[DFT-PBE] Ag1 Cu1 Ni4 Sn2 in R-3m, -1.5% (10-10) biaxial strain: strain perpendicular to the (10-10) plane = 2.264 %